C/1H-MoS2 (one C atom, pristine free-standing monolayer)
functional: r2SCAN+rVV10
remark: not checked against measurements
further energy gain over its best ordinary site (at a site where it displaces an atom of the sheet, at coarser settings): 1.74 eV